Calculated properties

At the DFT-PBEsol level, neutral Yb on the Pd site (Yb_Pd) (site 1 of 3) in Yb3Pd4 in R-3 (supercell size: 28 atoms) shows a mean outward shift of the defect site's first shell of neighbours of 0.173 Å and a largest shift of a host atom of 0.238 Å. At the DFT-r2SCAN level, neutral Zr on the Pt site (Zr_Pt) in Zr3Ti2Pt3 in P63/mcm (supercell size: 32 atoms) shows a mean outward shift of the defect site's first shell of neighbours of 0.053 Å and a largest shift of a host atom of 0.120 Å. According to DFT-r2SCAN, neutral Al on the B site (Al_B) in InAl2BP4 in Cm (supercell size: 32 atoms) has a mean outward shift of the defect site's first shell of neighbours of 0.233 Å and a largest shift of a host atom of 0.285 Å. According to DFT-r2SCAN, a neutral Ta vacancy (V_Ta) in NaBi2TaO6 in R3 (supercell size: 40 atoms) has a mean outward shift of the defect site's first shell of neighbours of 0.384 Å and a largest shift of a host atom of 0.515 Å. At the r²SCAN+rVV10 level, neutral Ti on the Mn site (Ti_Mn) in TiMn2S6 in P-3m1 (supercell size: 36 atoms) shows a mean outward shift of the defect site's first shell of neighbours of 0.072 Å and a largest shift of a host atom of 0.077 Å. At the DFT-r2SCAN level, a neutral Zr vacancy in Sc4ZrAg3 in P4/mmm (32-atom cell) shows a mean outward shift of the defect site's first shell of neighbours of -0.038 Å and a largest shift of a host atom of 0.196 Å. According to DFT-r2SCAN, a neutral Fe vacancy (V_Fe) (site 1 of 4) in Fe11Co5 in P4/mmm (supercell size: 32 atoms) has a mean outward shift of the defect site's first shell of neighbours of -0.081 Å and a largest shift of a host atom of 0.081 Å. According to DFT-r2SCAN, a neutral Al vacancy (next to 8 Ag and 4 Al) in Ag4CuAl3 in P2/m (32-atom cell) has a mean outward shift of the defect site's first shell of neighbours of -0.032 Å and a largest shift of a host atom of 0.081 Å.